Computed values

Within G0W0 with the Bethe-Salpeter equation (from r2SCAN), CaTiGeO5 (space group C2/c) is found to have a calculated optical gap by G0W0 and the Bethe-Salpeter equation of 4.11 eV, an energy of the lowest direct exciton by G0W0 and the Bethe-Salpeter equation of 4.16 eV and a calculated binding energy of the exciton that the optical gap counts of 0.90 eV. CaLi2SiO4 (space group No. 121) was studied in G0W0 with the Bethe-Salpeter equation (from r2SCAN) (remark: estimated for the indirect exciton, with the direct one at 8.26 eV), where its calculated optical gap by G0W0 and the Bethe-Salpeter equation equals 7.79 eV. Within G0W0 with the Bethe-Salpeter equation (from r2SCAN), CdMg2O3 (space group No. 164) (remark: estimated for the indirect exciton, with the direct one at 4.15 eV) is found to have a calculated optical gap by G0W0 and the Bethe-Salpeter equation of 4.03 eV. Within G0W0 with the Bethe-Salpeter equation (from r2SCAN), Ga2Si2O7 (space group C2/c) is found to have a calculated optical gap by G0W0 and the Bethe-Salpeter equation of 6.71 eV, an energy of the lowest direct exciton by G0W0 and the Bethe-Salpeter equation of 6.71 eV and a calculated binding energy of the exciton that the optical gap counts of 0.59 eV. Within G0W0 with the Bethe-Salpeter equation (from r2SCAN), Mo2K2O7 (space group No. 2) is found to have a calculated optical gap by G0W0 and the Bethe-Salpeter equation of 3.80 eV, an energy of the lowest direct exciton by G0W0 and the Bethe-Salpeter equation of 3.80 eV and a calculated binding energy of the exciton that the optical gap counts of 2.08 eV. SnTiCa2Ge2O10 (space group No. 2) was studied in G0W0 with the Bethe-Salpeter equation (from r2SCAN), where its calculated optical gap by G0W0 and the Bethe-Salpeter equation equals 4.12 eV, its energy of the lowest direct exciton by G0W0 and the Bethe-Salpeter equation equals 4.17 eV and its calculated binding energy of the exciton that the optical gap counts equals 1.55 eV. InSiTe3 (space group No. 162) was studied in G0W0 with the Wannier-Mott model (from r2SCAN) (remark: estimated for the indirect exciton, with the direct one at 1.31 eV, and with the binding by the Wannier-Mott model), where its calculated optical gap by G0W0 and the Bethe-Salpeter equation equals 1.04 eV. Within G0W0 with the Bethe-Salpeter equation (from r2SCAN), C14H9N2Cl (space group P21) (remark: estimated for the indirect exciton, with the direct one at 2.83 eV) is found to have a calculated optical gap by G0W0 and the Bethe-Salpeter equation of 2.74 eV.